{"compound": "Ge3Sn", "space_group": "R3m", "system": "ε = +3% along [11-20], all other strain components zero", "method": "GGA-PBE", "mean NN distance [Å]": 2.561, "minimum first-shell distance around Ge [Å]": 2.508, "maximum distance from Ge to its first-shell neighbors [Å]": 2.702}
{"compound": "In2TaNbP4I4", "system": "nanosheet, lattice parameters set to In2TaNbP4Br4 values", "method": "GGA-PBE", "mean NN distance [Å]": 2.606, "height difference Δz between the highest and lowest atoms [Å]": 3.401, "first-shell ⟨d⟩ at the I site [Å]": 3.033}
{"compound": "VNbO4", "space_group": "Pc", "system": "+1.6% (001) biaxial strain, out-of-plane dimension fixed", "method": "GGA-PBEsol", "mean NN distance [Å]": 1.934, "minimum first-shell distance around Nb [Å]": 1.912, "maximum distance from Nb to its first-shell neighbors [Å]": 2.112}
{"compound": "MnWSb2", "space_group": "P-3m1", "system": "lattice parameters set to VWSb2 values", "method": "GGA-PBE", "mean NN distance [Å]": 2.753, "average Mn-site bond length (8 nearest neighbors) [Å]": 2.790}
{"compound": "PbTiBr6", "system": "nanosheet, uniaxial Δa/a0 = +1.6%, with a the shortest lattice vector", "method": "LDA", "mean NN distance [Å]": 2.541, "height difference Δz between the highest and lowest atoms [Å]": 2.970, "minimum first-shell distance around Ti [Å]": 2.484, "maximum distance from Ti to its first-shell neighbors [Å]": 2.494, "in-plane transverse strain [%]": -1.140}
{"compound": "MoSi2C3", "space_group": "Imm2", "system": "ε = -2.25% along [100], all other strain components zero", "method": "GGA-PBE", "mean NN distance [Å]": 1.900, "minimum first-shell distance around Si [Å]": 1.868, "maximum distance from Si to its first-shell neighbors [Å]": 1.892}
{"compound": "VTaSi4", "space_group": "Amm2", "system": "lattice parameters set to TiTaSi4 values", "method": "GGA-PBEsol", "mean NN distance [Å]": 2.509, "average V-site bond length (10 nearest neighbors) [Å]": 2.608}
{"compound": "Ga5As3Sb2", "space_group": "Cm", "system": "-3.6% (001) biaxial strain, out-of-plane dimension fixed", "method": "GGA-PBEsol", "mean NN distance [Å]": 2.429, "minimum first-shell distance around Sb [Å]": 2.547, "maximum distance from Sb to its first-shell neighbors [Å]": 2.591}
{"compound": "Cs3AlO3", "space_group": "P21/c", "system": "+4.5% [100]/[010] shear strain", "method": "GGA-PBEsol", "mean NN distance [Å]": 2.242, "minimum first-shell distance around Al [Å]": 1.758, "maximum distance from Al to its first-shell neighbors [Å]": 1.844}
{"compound": "HfSi3O8", "space_group": "P3m1", "system": "lattice parameters set to GeSi3O8 values", "method": "LDA", "mean NN distance [Å]": 1.581, "average Hf-site bond length (4 nearest neighbors) [Å]": 1.831}
{"compound": "PbZn3Se2Te2", "space_group": "R3m", "system": "lattice parameters set to PbCd3Se2Te2 values", "method": "GGA-PBE", "mean NN distance [Å]": 2.662, "average Zn-site bond length (6 nearest neighbors) [Å]": 3.080}
{"compound": "Mg2SnSiO6", "space_group": "R3", "system": "ε = +3% along [0001], all other strain components zero", "method": "GGA-PBEsol", "mean NN distance [Å]": 1.894, "minimum first-shell distance around Sn [Å]": 2.033, "maximum distance from Sn to its first-shell neighbors [Å]": 2.119}
{"compound": "MoGeSi", "space_group": "I4mm", "system": "+2.4% (110) biaxial strain, out-of-plane dimension fixed", "method": "GGA-PBEsol", "mean NN distance [Å]": 2.636, "minimum first-shell distance around Si [Å]": 2.625, "maximum distance from Si to its first-shell neighbors [Å]": 2.825}
{"compound": "orthorhombic tridymite (silicon(IV) oxide)", "space_group": "C2221", "system": "ε = -4.5% along [010], all other strain components zero", "method": "GGA-PBE", "mean NN distance [Å]": 1.618, "minimum first-shell distance around Si [Å]": 1.612, "maximum distance from Si to its first-shell neighbors [Å]": 1.629}
{"compound": "Ti2S3Se", "system": "sheet", "method": "GGA-PBE", "mean NN distance [Å]": 2.444, "height difference Δz between the highest and lowest atoms [Å]": 3.022, "unit cell dimension a [Å]": 3.439, "lattice parameter b [Å]": 5.961, "average Ti-site bond length (6 nearest neighbors) [Å]": 2.464}
{"compound": "ZrSi2C3", "space_group": "P3m1", "system": "lattice parameters set to TiSi2C3 values", "method": "GGA-PBE", "mean NN distance [Å]": 1.903, "average Zr-site bond length (4 nearest neighbors) [Å]": 2.077}